Calculated properties

PdSbSr2 (space group P21/m) by r2SCAN+rVV10 → formation enthalpy -0.89 eV per atom
F6HgV (space group R-3) by r2SCAN meta-GGA → formation enthalpy -2.56 eV per atom
In2Rh3SnY3 (space group Amm2) by r2SCAN meta-GGA → formation enthalpy -0.87 eV per atom
SnTeZr6 (space group Pm-3) by r2SCAN meta-GGA → formation enthalpy -0.41 eV per atom
CrIr6Nb (space group P-6m2) by r2SCAN meta-GGA → formation enthalpy -0.42 eV per atom
Na2Ni5O10 (space group P-1) by r2SCAN+U → formation enthalpy -1.08 eV per atom
Fe3Ga (space group Immm) by r2SCAN meta-GGA → formation enthalpy -0.10 eV per atom
AuTe2Zr (space group Amm2) by r2SCAN+rVV10 → formation enthalpy -0.70 eV per atom
Mn3P2 (space group C2/m) by r2SCAN meta-GGA → formation enthalpy -0.56 eV per atom
La2S2Te (space group Immm) by r2SCAN+rVV10 → formation enthalpy -2.24 eV per atom
AcNa2O6Pu (space group P21/c) by r2SCAN+U → formation enthalpy -2.61 eV per atom
KYZnSe3 (space group Cmcm) by r2SCAN+rVV10 → formation enthalpy -1.63 eV per atom
BaLa2Mg3 (space group P4/mmm) by r2SCAN meta-GGA → formation enthalpy -0.09 eV per atom
Sr6Pd3Zn (space group P21/m) by r2SCAN meta-GGA → formation enthalpy -0.39 eV per atom
CInSc2Y (space group P4/mmm) by r2SCAN meta-GGA → formation enthalpy -0.74 eV per atom
RbSrGe2 (space group Cmcm) by r2SCAN meta-GGA → formation enthalpy -0.46 eV per atom
La2Cu5Ga (space group Cmcm) by r2SCAN meta-GGA → formation enthalpy -0.23 eV per atom
O6Sr2UZr (space group P21/c) by r2SCAN+U → formation enthalpy -3.55 eV per atom
CsRbCoI4 (space group P21/m) by r2SCAN+U+rVV10 → formation enthalpy -1.16 eV per atom
AlMg7 (space group I4/mmm) by r2SCAN meta-GGA → formation enthalpy 0.02 eV per atom
LaSc2 (space group R-3m) by r2SCAN meta-GGA → formation enthalpy 0.08 eV per atom
AlCsK2O3 (space group C2/m) by r2SCAN meta-GGA → formation enthalpy -2.14 eV per atom
Al2GaIr3 (space group P4/mmm) by r2SCAN meta-GGA → formation enthalpy -0.83 eV per atom
Mn3Ni2Si (space group Fd-3m) by r2SCAN meta-GGA → formation enthalpy -0.41 eV per atom